DFT results

Compound & Symmetry & Functional & Result \\
\hline
monoclinic strontium magnesium fluoride & P2$_{1}$/c, no. 14 & r2SCAN+SOC & valence-band spin splitting Δ$_{v}$ 0.00 meV; k-linear spin-splitting coefficient of the valence band 0.00 eV Å; conduction-band spin splitting 0.00 meV; linear spin-splitting coefficient of the conduction band 0.00 eV Å \\
monoclinic cadmium arsenate & P2$_{1}$/c, no. 14 & r2SCAN+SOC & valence-band spin splitting Δ$_{v}$ 0.00 meV; k-linear spin-splitting coefficient of the valence band 0.00 eV Å; conduction-band spin splitting 0.00 meV; linear spin-splitting coefficient of the conduction band 0.00 eV Å \\
CaCu2O2 & I41/amd & r2SCAN+SOC & valence-band spin splitting Δ$_{v}$ 0.00 meV; k-linear spin-splitting coefficient of the valence band 0.00 eV Å; conduction-band spin splitting 0.00 meV; linear spin-splitting coefficient of the conduction band 0.00 eV Å \\
NaLiMgO2 & P3m1 & r2SCAN+SOC & valence-band spin splitting Δ$_{v}$ 0.00 meV; conduction-band spin splitting 0.00 meV \\
NaScIn2F6 & R3m & r2SCAN+SOC & valence-band spin splitting Δ$_{v}$ 0.00 meV; conduction-band spin splitting 0.00 meV \\
monoclinic AgNbCl$_{6}$ & C2/m, no. 12 & r2SCAN+SOC & valence-band spin splitting Δ$_{v}$ 0.00 meV; k-linear spin-splitting coefficient of the valence band 0.00 eV Å; conduction-band spin splitting 0.00 meV; linear spin-splitting coefficient of the conduction band 0.00 eV Å \\
rhombohedral RbKI$_{2}$ & R$\bar{3}$m, no. 166 & r2SCAN+SOC & valence-band spin splitting Δ$_{v}$ 0.00 meV; k-linear spin-splitting coefficient of the valence band 0.00 eV Å; conduction-band spin splitting 0.00 meV; linear spin-splitting coefficient of the conduction band 0.00 eV Å \\
Na2LiTaSe4 & P-42m & r2SCAN+SOC & valence-band spin splitting Δ$_{v}$ 0.00 meV; conduction-band spin splitting 5 meV; linear spin-splitting coefficient of the conduction band 0.09 eV Å \\
cubic CsRb$_{3}$I$_{4}$ & Pm$\bar{3}$m, no. 221 & r2SCAN+SOC & valence-band spin splitting Δ$_{v}$ 0.00 meV; k-linear spin-splitting coefficient of the valence band 0.00 eV Å; conduction-band spin splitting 0.00 meV; linear spin-splitting coefficient of the conduction band 0.00 eV Å \\
monoclinic C$_{10}$H$_{14}$Cl$_{2}$N$_{10}$O & P2/c, no. 13 & r2SCAN+SOC & valence-band spin splitting Δ$_{v}$ 0.00 meV; k-linear spin-splitting coefficient of the valence band 0.00 eV Å; conduction-band spin splitting 0.00 meV; linear spin-splitting coefficient of the conduction band 0.00 eV Å \\
tetragonal RbAuSe$_{2}$ & P4/mbm, no. 127 & r2SCAN+SOC & valence-band spin splitting Δ$_{v}$ 0.00 meV; k-linear spin-splitting coefficient of the valence band 0.00 eV Å; conduction-band spin splitting 0.00 meV; linear spin-splitting coefficient of the conduction band 0.00 eV Å \\
monoclinic KNaZrSe$_{3}$ & C2/c, no. 15 & r2SCAN+SOC & valence-band spin splitting Δ$_{v}$ 0.00 meV; k-linear spin-splitting coefficient of the valence band 0.00 eV Å; conduction-band spin splitting 0.00 meV; linear spin-splitting coefficient of the conduction band 0.00 eV Å \\
trigonal Rb$_{3}$Bi$_{2}$Br$_{3}$Cl$_{6}$ & P321, no. 150 & r2SCAN+SOC & valence-band spin splitting Δ$_{v}$ 0.00 meV; k-linear spin-splitting coefficient of the valence band 0.08 eV Å; conduction-band spin splitting 17 meV; linear spin-splitting coefficient of the conduction band 0.30 eV Å \\
triclinic C$_{8}$H$_{10}$N$_{2}$O$_{7}$S & P$\bar{1}$, no. 2 & r2SCAN+SOC & valence-band spin splitting Δ$_{v}$ 0.00 meV; k-linear spin-splitting coefficient of the valence band 0.00 eV Å; conduction-band spin splitting 0.00 meV; linear spin-splitting coefficient of the conduction band 0.00 eV Å \\
AgAlI4 & I-4 & r2SCAN+SOC & valence-band spin splitting Δ$_{v}$ 0.00 meV; k-linear spin-splitting coefficient of the valence band 0.06 eV Å; conduction-band spin splitting 0.00 meV \\
orthorhombic Ra$_{2}$CdAs$_{2}$ & Cmc2$_{1}$, no. 36 & r2SCAN+SOC & valence-band spin splitting Δ$_{v}$ 3 meV; k-linear spin-splitting coefficient of the valence band 0.33 eV Å; conduction-band spin splitting 2 meV; linear spin-splitting coefficient of the conduction band 0.31 eV Å \\